gas-phase reaction RuH2(PF3)4 → RuH2(PF3)3 + PF3
functional: a collision-limit estimate on ωB97M-V//PBE0-D3(BJ)
remark: not checked against measurements
upper limit of log10 k∞ (k∞ in s⁻¹) at 200 °C: -1.4
upper limit of log10 k∞ (k∞ in s⁻¹) at 300 °C: 2.2
upper limit of log10 k∞ (k∞ in s⁻¹) at 400 °C: 4.6

gas-phase reaction Ga(guan)3 → Ga(guan)2 + guan, guan: N,N'-diisopropyl-2-dimethylamidoguanidinato
functional: a collision-limit estimate on r2SCAN-D4//PBE0-D3(BJ)
remark: not checked against measurements
upper limit of log10 k∞ (k∞ in s⁻¹) at 200 °C: -9.8
upper limit of log10 k∞ (k∞ in s⁻¹) at 300 °C: -4.2
upper limit of log10 k∞ (k∞ in s⁻¹) at 400 °C: -0.2

the gas-phase reaction RuF5 → RuF4 + F
functional: a collision-limit estimate on ωB97M(2)//PBE0-D3(BJ)
remark: not checked against measurements
upper limit of log10 k∞ (k∞ in s⁻¹) at 200 °C: -11.1
upper limit of log10 k∞ (k∞ in s⁻¹) at 300 °C: -6.2
upper limit of log10 k∞ (k∞ in s⁻¹) at 400 °C: -2.7

the gas-phase reaction Ga(allyl) → Ga + allyl
functional: a collision-limit estimate on ωB97M-V//PBE0-D3(BJ)
remark: not checked against measurements
upper limit of log10 k∞ (k∞ in s⁻¹) at 200 °C: -8.0
upper limit of log10 k∞ (k∞ in s⁻¹) at 300 °C: -3.8
upper limit of log10 k∞ (k∞ in s⁻¹) at 400 °C: -0.8

the gas-phase reaction Ti(SiH3)(NMe2)3 → Ti(SiH3)(NMe2)2 + NMe2
functional: a collision-limit estimate on ωB97M(2)//PBE0-D3(BJ)
remark: not checked against measurements
upper limit of log10 k∞ (k∞ in s⁻¹) at 200 °C: -19.7
upper limit of log10 k∞ (k∞ in s⁻¹) at 300 °C: -12.6
upper limit of log10 k∞ (k∞ in s⁻¹) at 400 °C: -7.6

gas-phase reaction VO(OiPr)3 → V(OiPr)3 + O
functional: a collision-limit estimate on ωB97M-V//PBE0-D3(BJ)
remark: not checked against measurements; the functionals disagree widely
upper limit of log10 k∞ (k∞ in s⁻¹) at 200 °C: -42.6
upper limit of log10 k∞ (k∞ in s⁻¹) at 300 °C: -31.7
upper limit of log10 k∞ (k∞ in s⁻¹) at 400 °C: -24.1

gas-phase reaction Hf(OMe)4(NHMe2) → Hf(OMe)4 + HNMe2
functional: a collision-limit estimate on ωB97M(2)//PBE0-D3(BJ)
remark: not checked against measurements
upper limit of log10 k∞ (k∞ in s⁻¹) at 200 °C: 9.3
upper limit of log10 k∞ (k∞ in s⁻¹) at 300 °C: 10.7
upper limit of log10 k∞ (k∞ in s⁻¹) at 400 °C: 11.7

gas-phase reaction Ni(CO)3(OH2) → Ni(CO)3 + H2O
functional: a collision-limit estimate on ωB97M-V//PBE0-D3(BJ)
remark: not checked against measurements; at the collision or kT/h limit
upper limit of log10 k∞ (k∞ in s⁻¹) at 200 °C: 13.0
upper limit of log10 k∞ (k∞ in s⁻¹) at 300 °C: 13.1
upper limit of log10 k∞ (k∞ in s⁻¹) at 400 °C: 13.1

gas-phase reaction SeH(OSiMe3) → SeH + OSiMe3
functional: a collision-limit estimate on ωB97M(2)//PBE0-D3(BJ)
remark: not checked against measurements
upper limit of log10 k∞ (k∞ in s⁻¹) at 200 °C: -12.3
upper limit of log10 k∞ (k∞ in s⁻¹) at 300 °C: -7.1
upper limit of log10 k∞ (k∞ in s⁻¹) at 400 °C: -3.4

gas-phase reaction TiCl3(OiPr) → TiCl3 + OiPr
functional: a collision-limit estimate on CCSD(T)//PBE0-D3(BJ)
remark: not checked against measurements
upper limit of log10 k∞ (k∞ in s⁻¹) at 200 °C: -27.6
upper limit of log10 k∞ (k∞ in s⁻¹) at 300 °C: -19.4
upper limit of log10 k∞ (k∞ in s⁻¹) at 400 °C: -13.7

the gas-phase reaction BH2F → BHF + H
functional: a collision-limit estimate on CCSD(T)//PBE0-D3(BJ)
remark: not checked against measurements
upper limit of log10 k∞ (k∞ in s⁻¹) at 200 °C: -31.4
upper limit of log10 k∞ (k∞ in s⁻¹) at 300 °C: -22.9
upper limit of log10 k∞ (k∞ in s⁻¹) at 400 °C: -17.0

gas-phase reaction Sn(tBu)Cl3 → SnCl3 + tBu
functional: a collision-limit estimate on CCSD(T)//PBE0-D3(BJ)
remark: not checked against measurements
upper limit of log10 k∞ (k∞ in s⁻¹) at 200 °C: -9.3
upper limit of log10 k∞ (k∞ in s⁻¹) at 300 °C: -4.1
upper limit of log10 k∞ (k∞ in s⁻¹) at 400 °C: -0.4